According to RPBE on rescaled r²SCAN geometries, a freestanding (100) thin film (t = 1.04 nm) of Ru-Al compound RuAl (Pm-3m) (7-atomic-layer slab, Al termination on both surfaces, ordered N overlayer adsorbed on the upper one at a coverage of 5.6 atoms/nm², 300 K, current ∥ [010]) (remark: not checked against measurements) has a ballistic conductance per unit width for a Fermi level shift of -0.2 eV of 10.3 G₀/nm, a ballistic conductance per unit width for a Fermi level shift of -0.1 eV of 8.90 G₀/nm, a ballistic conductance per unit width for a Fermi level shift of +0.1 eV of 7.08 G₀/nm and a ballistic conductance per unit width for a Fermi level shift of +0.2 eV of 6.52 G₀/nm.

At the r²SCAN+rVV10 level, C-doped monoclinic HfO<sub>2</sub> (P21/c) with 6.25% of cation sites substituted (stress-free, Hf<sub>30</sub>C<sub>2</sub>O<sub>64</sub> SQS supercell, one configuration) shows a Z*(C), mean of 2.67 e, a Z*(Hf), mean of 5.09 e and a Z*(O), mean of -2.47 e.

At the ωB97M-V//ωB97X-D3(BJ) level, gaseous TiF3(PH3) (name: trifluoro(phosphine)titanium) (remark: not checked against measurements) shows an EA (adiabatic) of 0.69 eV.

At the ωB97M-V/SMD//B3LYP-D4 with no outer waters level, aqueous [MoO3(C6H4NO2)(H2O)]⁻ (distorted octahedral, singlet, ligand bound by 1 carboxyl O and 1 ring N; ligand, in any protonation state: picolinate) shows a q<sub>IAO</sub>(Mo) of 1.78 e, an intrinsic atomic orbital charge on the picolinate ligand of -0.55 e, an average IAO charge per oxo ligand of -0.78 e, an aqua ligand charge (IAO) of 0.10 e and a partial charge on the most positive H atom from intrinsic atomic orbital analysis of 0.427 e.

According to ωB97M-V//ωB97X-D3(BJ), the gas-phase reaction SiCl(CH3)3 + Si(OOH)(OSiH3)3 → Si(CH3)3(OOSi(OSiH3)3) + HCl (second reactant: a molecular model of a hydroperoxide; surface modeled: silica) (remark: not checked against measurements) has an enthalpy change from reactants to products at 298 K of -6.4 kJ/mol, a reaction Gibbs energy Δ<sub>r</sub>G at 100 °C and 1 bar of 9.6 kJ/mol, a reaction Gibbs energy Δ<sub>r</sub>G at 200 °C and 1 bar of 14.5 kJ/mol, a reaction Gibbs energy Δ<sub>r</sub>G at 300 °C and 1 bar of 19.5 kJ/mol and a reaction Gibbs energy Δ<sub>r</sub>G at 400 °C and 1 bar of 24.5 kJ/mol.

At the rev-vdW-DF2//r²SCAN+rVV10 level, SiMe2(NMe2)2 adsorbed on hydroxylated monoclinic HfO2(-111), with 2.3 terminal OH, 2.3 bridging OH and 2.3 H2O per nm² (associative (non-dissociative) adsorption at 0.76 nm⁻²) (remark: not checked against measurements) shows an adsorption energy, negative when adsorption is favourable of -0.70 eV.

At the ωB97M-V without VV10//ωB97X-D3(BJ) level, gaseous Ru(MeCp)(dmpd) (name: (2,4-dimethylpentadienyl)(methylcyclopentadienyl)ruthenium) shows a dipole moment of 1.22 D.

At the r²SCAN+rVV10 level, MoCl5 adsorbed on a full inhibitor layer of acetylacetone (enol) (bound by Hacac + OH* → C5H7O2* + H2O; 3.0 per nm²), less one molecule per cell, on hydroxylated monoclinic ZrO2(-111), with 4.5 bridging OH per nm² (1.33 nm² cell) (remark: the reference layer relaxed to a lower form) shows a minimum Cl(molecule)–H(inhibitor) distance of 2.80 angstrom, an elevation of the precursor's Mo above the highest non-hydrogen atom of the undisturbed layer of 1.2 angstrom and a Bader net charge of the adsorbate of -0.27 e.

At the r²SCAN with spin–orbit coupling level, the Tl-Bi compound TlBi<sub>2</sub> (P6/mmm) (crystal structure from r2SCAN) (remark: without dispersion, so weakly bound layers or chains may lie too far apart; the lattice has imaginary phonons at 295 K in one or more functionals) shows a G/A (ballistic) across (0001) of 0.558 ×10¹⁵ S/m², a G/A (ballistic) across (10-10) of 0.499 ×10¹⁵ S/m², a G/A (ballistic) across (11-20) of 0.520 ×10¹⁵ S/m² and a G/A (ballistic) across (10-11) of 0.626 ×10¹⁵ S/m².

According to optB88-vdW//rev-vdW-DF2, SiH<sub>2</sub>N(C(CH<sub>3</sub>)(NCH(CH<sub>3</sub>)<sub>2</sub>))(CH(CH<sub>3</sub>)<sub>2</sub>) adsorbed on the (111) surface of NiSi terminated by both Ni and Si (remark: the same calculation in rev-vdW-DF2 missed its lab check) has an E<sub>form</sub> using CH<sub>4</sub>, NH<sub>3</sub>, SiH<sub>4</sub> and H<sub>2</sub> gases as references of 4.13 eV.

At the r²SCAN level, an In atom (bonded to 4 O; 2.90 Å from the defect) at an O vacancy holding one H (charge +1; as H on metal; the missing O was bonded to 3 In and 1 Zn; nearest metals In at 1.8 Å, In at 2.5 Å, In at 2.8 Å, In at 2.9 Å and Zn at 3.0 Å) in amorphous InGaZnO4 of low density (5.53 g/cm³) (remark: not checked against measurements; a learned potential made the glass; without the cell's charged background, about 0.2 eV higher per unit of positive charge; with the core hole its sign may differ) shows an In 1s binding energy shift in the initial-state approximation, relative to the In mean in the pristine film of 0.34 eV and a ΔE<sub>B</sub>(In 1s, initial state) with respect to the same site in the defect-free cell of 0.37 eV.

At the B2GP-PLYP-D3(BJ)//ωB97X-D3(BJ) level, the gas-phase EI fragmentation pathway PH(SiH<sub>3</sub>) + e⁻ → [PH]⁺ + SiH<sub>3</sub> + 2e⁻ (remark: not checked against measurements) shows a thermochemical threshold at 0 K of 12.84 eV.

According to HSE, F on O's site in amorphous In-Ga-Zn oxide (In:Ga:Zn = 2:3:1) (at an O site originally bonded to Ga at 1.87 Å, In at 2.12 Å, In at 2.14 Å) (remark: a learned potential made the glass; not checked against measurements; one site in one model; includes a lasting rearrangement of the glass) has a transition level ε(+1/−1) measured down from the CBM of -0.26 eV.

At the RPBE//r²SCAN+rVV10 level, the reaction O-H* + Hf(NMe2)4 → O-Hf(NMe2)3* + HNMe2 (first ligand exchange) on hydroxylated (001) surface of anatase TiO<sub>2</sub>, bearing 4.7 terminal OH groups per square nanometre (surface cell area 1.28 nm²) (remark: r2SCAN+rVV10 missed its lab check on barriers; no saddle was found) shows an overall energy barrier including desorption (largest rise from any state to a later one) of 0.00 eV.

According to PBE0-D3(BJ)//ωB97X-D3(BJ), the reaction (SiH<sub>3</sub>)<sub>2</sub>O(g) + e⁻ → SiH<sub>2</sub>(OSiH<sub>3</sub>)(g) + H⁻(g) (remark: not checked against measurements) has a thermochemical threshold at 0 K of 3.15 eV.

According to PBE0-D3(BJ)//ωB97X-D3(BJ), the gas-phase reaction Si(CH3)3(N(CH3)2) + Si(OH)3(Si(OH)3) → Si(CH3)3(Si(OH)3) + Si(OH)3(N(CH3)2) (second reactant: a molecular model of an oxygen vacancy, which is an Si-Si bond; surface modeled: silica) (remark: not checked against measurements) has an enthalpy change from reactants to products at 298 K of -19.5 kJ/mol.

At the ωB97M-V/SMD//B3LYP-D4 level, the aqueous cleavage of the As-O bond of As(OH)2-OAs(OH)2 (a cluster model of the native oxide of a III-V compound of As) by OH⁻ (3 further explicit waters, etchant at 1 mol/L, an alternative to the lowest path found, direct path with no adduct) (remark: this method missed its lab check) shows a free energy of activation ΔG<sub>act</sub> (25 °C, max. rise from reactants or any prior minimum) of 62.9 kJ/mol.

According to r²SCAN+rVV10, the ligand transfer F* + SiCl(CH3)3 → Cl* + SiF(CH3)3, which hands Cl to a top La atom (originally bonded to 9 F) on LaF<sub>3</sub>(0001) (surface unit cell of 1.33 nm²) has an interatomic Cl-La distance in the activated complex (bond made by the reaction) of 2.89 angstrom, an interatomic Si-F distance in the activated complex (bond made by the reaction) of 1.90 angstrom, a Si-Cl separation at the saddle point (bond broken in the reaction) of 2.38 angstrom, a F-La separation at the saddle point (bond broken in the reaction) of 2.63 angstrom and a lower bound on the imaginary frequency of the transition state of 90 1/cm.

At the transition-state theory on rev-vdW-DF2 on r²SCAN+rVV10 geometries level, one HF molecule in porous OSG low-k dielectric (SiCOH) with Si:CH3 = 3:2 (represented by Si<sub>27</sub>C<sub>18</sub>O<sub>45</sub>H<sub>54</sub>) (remark: not checked against measurements; the glass is a bond-switching model; uncertain by an order of magnitude or more; a real film may be far more permeable; in some cells the top is approximate, as no saddle converged, or a lower path may be missing, or one of the path's saddles is unconfirmed, so the barrier may be too low) shows a log₁₀[P/(mol m⁻¹ s⁻¹ Pa⁻¹)] for the dilute gas at 200 °C, 5-cell median of -11.9 and a log₁₀[P/(mol m⁻¹ s⁻¹ Pa⁻¹)] for the dilute gas at 400 °C, 5-cell median of -12.2.

At the rev-vdW-DF2 level, the band of the antisymmetric deformation of SiH3 bonded to N (2 modes per cell) at the reacting site after the step N-H* + SiH3(NiPr2) → N-SiH3* + HNiPr2 on β-Si3N4(0001) with 6.0 NH2 and 6.0 NH per nm² (1.5 nm² cell) (remark: not checked against measurements; the product may have lower forms) shows an absolute IR intensity A per cell (E-field perpendicular to the surface) of 92 km/mol.

According to HISS, an O vacancy near the interface of SiO<sub>2</sub> on the (0001) and (000-1) faces of 4H-SiC (4.3 Å into the amorphous SiO2 from interface 2, the C face, (000-1), of 4H-SiC against SiO2, at a site bonded to 2 Si, Fermi level at the VBM of 4H-SiC, against O2 molecules) (remark: one site in one model; not checked against measurements) has an E<sub>f</sub> (q = 0) of 6.17 eV.

At the rev-vdW-DF2 level, an adsorbed layer of chlorine atoms on the Si termination of HfSi(210) (lattice constants a > c > b) (1.07 nm² surface supercell) shows a work function for an areal density of 0.9 adsorbates per nm² of 4.91 eV, a q<sub>Bader</sub> per adsorbate (average, 0.9 nm⁻²) of -0.62 e, a work function for an areal density of 3.7 adsorbates per nm² of 5.96 eV, a q<sub>Bader</sub> per adsorbate (average, 3.7 nm⁻²) of -0.58 e, a work function for an areal density of 5.6 adsorbates per nm² of 5.82 eV and a q<sub>Bader</sub> per adsorbate (average, 5.6 nm⁻²) of -0.61 e.

At the PBE0-D3(BJ) on r²SCAN+rVV10 geometries level, one Ar atom in glassy SiO<sub>2</sub> (site of lowest insertion energy in one supercell, nearest atom of the unperturbed glass 3.28 Å from its center, tightest contact Ar–O 3.30 Å) (remark: not checked against measurements; a learned potential made the glass) shows an incorporation energy relative to the isolated gas species (negative if bound) of -0.26 eV.

According to r²SCAN, wurtzite GaN with La on 16.7% of the cation sites ((0001) film at -2% biaxial strain, one quasi-random Ga40La8N48 cell) (remark: not checked against measurements) has an electromechanical coupling coefficient k_t² of 0.8 %.

According to HSE06 on r²SCAN+rVV10 geometries, wurtzite GaN doped with 8.33% Gd on the cation sites ((0001) film, -2% biaxial strain, one Ga<sub>44</sub>Gd<sub>4</sub>N<sub>48</sub> SQS) (remark: this method missed its lab check; 4f levels left out) has a calculated bandgap energy (counting any defect levels) of 3.29 eV.

According to optB88-vdW//rev-vdW-DF2, the reaction SiCl* → Cl* + Si* on Mo(110) (remark: not checked against measurements) has a reaction energy for separately adsorbed reactants and products of -0.84 eV.

According to r²SCAN+rVV10, HfO<sub>2</sub>:Sc (Pca2₁, 12.5% cation-site substitution, 3.12% of O sites vacant for charge balance) ((111) film, +2% biaxial strain, one Hf<sub>28</sub>Sc<sub>4</sub>O<sub>62</sub> SQS) has a volume/cation of 33.77 Å^3, a mean polar shift of the anions from ideal fluorite positions of 0.250 angstrom and an average in-plane stress (positive = tensile, negative = compressive) of 5.7 GPa.

At the r²SCAN+rVV10 level, (benzene)(1,3-cyclohexadiene)ruthenium adsorbed on bare Cu2O(111) (associative (non-dissociative) adsorption at 0.81 nm⁻²) (remark: not checked against measurements; partly dissociated, with a bond stretched by over 18%) shows an adsorption energy, negative when adsorption is favourable of -1.54 eV.

According to harmonic transition-state theory on RPBE//rev-vdW-DF2, adsorbed TaCl<sub>5</sub> + adsorbed Si → adsorbed TaCl<sub>4</sub> + adsorbed SiCl on Si-terminated TaSi<sub>2</sub>(10-12) (remark: the barrier may be far too high, as the path may not begin at the reactant's lowest pose) has a 200 °C forward rate constant per site at unit coverages, log10(k/s⁻¹) of 2.7, a 300 °C forward rate constant per site at unit coverages, log10(k/s⁻¹) of 4.6, a 400 °C forward rate constant per site at unit coverages, log10(k/s⁻¹) of 5.9 and a log10 of the reverse rate coefficient in s⁻¹ per surface site at 300 °C, for unit coverages of the reacting species of -0.3.

According to LAK with a full core hole on r²SCAN geometries, an O atom (of a hydroxyl; neighbours In at 2.14 Å (which has 6 O), In at 2.17 Å (6 O), In at 2.20 Å (5 O); H at 1.044 Å; 1.04 Å from the defect) at interstitial H (charge +1; as a hydroxyl; nearest metals In at 2.5 Å, In at 2.6 Å, In at 2.7 Å, In at 2.7 Å and In at 2.7 Å) in non-crystalline In<sub>2</sub>O<sub>3</sub> (remark: such values missed their lab check; a learned potential made the glass) has a chemical shift of the O K absorption edge onset vs. the same atom with the defect absent of 1.52 eV and an O K-edge XANES centroid shift (same atom, with defect minus without) of 1.86 eV.

According to HSE, a lanthanum–oxygen divacancy (VLa–VO) in hexagonal La<sub>2</sub>O<sub>3</sub> (P-3m1) (charge -2, spin 1/2, on the O site with 4 La at a mean 2.39 Å, about Cs symmetry, nucleus: La with 6 O at 2.35 to 2.66 Å, 4.02 Å from the atom with the most spin, mean of 2 alike) has a N↑ − N↓ in the atom's Voronoi cell of 0.216 electrons, a l = 0 projected spin population in the atom's PAW sphere of 0.005 electrons, a net p-electron spin within the atom's projector augmented-wave sphere of 0.012 electrons, a d-orbital spin population in the atom's PAW sphere of 0.042 electrons and a f component of the site's PAW-sphere spin magnetisation of 0.008 electrons.

According to transition-state theory on r²SCAN+rVV10, the reaction O-H* + MoF6 → O-MoF5* + HF at a full inhibitor layer of bis(dimethylamino)dimethylsilane (bound by SiMe2(NMe2)2 + H* → SiC4H12N* + C2H7N; 1.8 per nm²) on a-Al<sub>2</sub>O<sub>3</sub> (7.2 OH/nm²) (1.11 nm² supercell, gas pressure 10 Pa) (remark: not checked against measurements; from a constrained structure, not a true saddle; one patch of a glass that a learned potential made; the slab has a lower form; the top may be a constrained point on the way into the layer; with estimated vibrations) has a log10(r<sub>net</sub> / s⁻¹) per site at 250 °C, competing reactions neglected of 0.4, a log10(r<sub>net</sub> / s⁻¹) per site at 400 °C, competing reactions neglected of 0.2 and a log10(r<sub>net</sub> / s⁻¹) per site at 550 °C, competing reactions neglected of 0.1.